r2SCAN-D4//ωB97X-D3(BJ) run on gaseous RuHF, name: fluorohydridoruthenium (remark: a ground state's spin is unsure) finished: relative electronic energy of the triplet (quintet = 0) = 0.27 eV
PBE0-D3(BJ)//ωB97X-D3(BJ) run on gaseous OsS, name: osmium monosulfide (remark: the triplet is spin-contaminated, so the true gap may differ much) finished: relative electronic energy of the triplet (quintet = 0) = 0.41 eV
PBE0-D3(BJ)//ωB97X-D3(BJ) run on gaseous ReO⁺, quintet, cation of: rhenium monoxide (remark: a ground state's spin is unsure) finished: relative electronic energy of the triplet (quintet = 0) = 0.21 eV
ωB97M-V//ωB97X-D3(BJ) run on gaseous Nb(NEt2), name: (diethylamido)niobium (remark: the triplet is spin-contaminated, so the true gap may differ much) finished: relative electronic energy of the triplet (quintet = 0) = 0.40 eV
r2SCAN-D4//ωB97X-D3(BJ) run on gaseous Ru(NMe2)⁺, quintet, cation of: (dimethylamido)ruthenium (remark: the triplet is spin-contaminated, so the true gap may differ much; a ground state's spin is unsure) finished: relative electronic energy of the triplet (quintet = 0) = 0.04 eV
ωB97M-V//ωB97X-D3(BJ) run on gaseous ReH3, name: rhenium trihydride (remark: a ground state's spin is unsure) finished: relative electronic energy of the triplet (quintet = 0) = 0.09 eV
PBE0-D3(BJ)//ωB97X-D3(BJ) run on gaseous CoBr2⁺, quintet, cation of: cobalt dibromide (remark: the triplet is spin-contaminated, so the true gap may differ much; a ground state's spin is unsure) finished: relative electronic energy of the triplet (quintet = 0) = 0.40 eV
ωB97M-V//ωB97X-D3(BJ) run on gaseous Nb(OH), name: hydroxoniobium (remark: the triplet is spin-contaminated, so the true gap may differ much) finished: relative electronic energy of the triplet (quintet = 0) = 0.36 eV
PBE0-D3(BJ)//ωB97X-D3(BJ) run on gaseous MoCl(CO)⁻, quintet, anion of: carbonylchloromolybdenum (remark: the triplet is spin-contaminated, so the true gap may differ much) finished: relative electronic energy of the triplet (quintet = 0) = 0.57 eV
B2GP-PLYP-D3(BJ)//ωB97X-D3(BJ) run on gaseous WHCl2⁻, quintet, anion of: dichlorohydridotungsten (remark: the triplet is spin-contaminated, so the true gap may differ much) finished: relative electronic energy of the triplet (quintet = 0) = 0.46 eV
B2GP-PLYP-D3(BJ)//ωB97X-D3(BJ) run on gaseous RuMeF2⁺, quintet, cation of: difluoro(methyl)ruthenium (remark: a ground state's spin is unsure) finished: relative electronic energy of the triplet (quintet = 0) = 0.22 eV
ωB97M-V//ωB97X-D3(BJ) run on gaseous MoMe(CO)⁻, quintet, anion of: carbonyl(methyl)molybdenum (remark: a ground state's spin is unsure) finished: relative electronic energy of the triplet (quintet = 0) = 0.15 eV
PBE0-D3(BJ)//ωB97X-D3(BJ) run on gaseous NbF, name: niobium monofluoride (remark: the triplet is spin-contaminated, so the true gap may differ much) finished: relative electronic energy of the triplet (quintet = 0) = 0.69 eV
r2SCAN-D4//ωB97X-D3(BJ) run on gaseous CoCl2(NH3)⁺, quintet, cation of: amminedichlorocobalt (remark: the triplet is spin-contaminated, so the true gap may differ much) finished: relative electronic energy of the triplet (quintet = 0) = 1.04 eV
ωB97M-V//ωB97X-D3(BJ) run on gaseous FeO(OH)2, name: dihydroxooxoiron finished: relative electronic energy of the triplet (quintet = 0) = 0.35 eV
PBE0-D3(BJ)//ωB97X-D3(BJ) run on gaseous RhS⁺, quintet, cation of: rhodium monosulfide (remark: the triplet is spin-contaminated, so the true gap may differ much) finished: relative electronic energy of the triplet (quintet = 0) = 0.28 eV